When PbB₂Se₄ (space group #97) is calculated with PET-OMAD-S (machine-learned potential), the V/N is 21.5 Å^3/atom.
When TaVAsP (space group #44) is calculated with PET-OMat-S (machine-learned potential) (remark: without LO-TO splitting), the top zone-centre optical mode is 376 cm^-1.
When AuVO₃ (space group #8) is calculated with AK13 (remark: doubtful), the average electron effective mass is 1.49 mₑ.
When Au₂In₂Te₃Se (space group #1) is calculated with r²SCAN, the V/N is 31.2 Å^3/atom.
When TiSe2 (space group P63mc) is calculated with LDA, the wavenumber of the lowest-lying optical phonon at the Brillouin zone centre (negative if imaginary) is 22.38 cm^-1.
We ran GGA-PBEsol on TaW₄ (space group #139) and found that its second-order elastic constant C33 is 498.0 GPa, its second-order elastic constant C44 is 134.2 GPa, its ħω_p (directional average) is 6.139 eV, its basal-plane Drude plasma energy ħω_p is 6.206 eV, its c-axis Drude plasma frequency is 6.002 eV and its ρ × λ (directional average) is 12.13 10⁻¹⁶ Ω m².
When NaBaBi (space group P4/nmm) is calculated with HSE06, the calculated lowest direct bandgap is 0.993 eV.
When CsKMgSe₂ (space group #119) is calculated with PET-OMAD-S (machine-learned potential), the bulk modulus B is 15 GPa.
When YAlOSe2 (space group P4/nmm) is calculated with MACE-MPA-0 (machine-learned potential), the wavenumber of the lowest-lying optical phonon at the Brillouin zone centre (negative if imaginary) is -114.2 cm^-1.
We ran rVV10 on W₃MoS₄Te₄ (space group #156) (-3% biaxial strain in (0001), no Poisson relaxation) (remark: without LO-TO splitting) and found that its top zone-centre optical mode is 408 cm^-1.
We ran vdW-DF2 on Ag₂HgSnS₄ (space group #121) and found that its formation energy from the elements is -0.29 eV atom⁻¹.
We ran GGA-PBEsol on BaSeBr (space group #71) (ε_[010] = -4.5%, uniaxial) and found that its wavenumber of the lowest-lying optical phonon at the Brillouin zone centre (negative if imaginary) is 31.59 cm^-1, its mean electronic dielectric constant ε∞ is 4.216 and its direction-averaged n(0) is 2.053.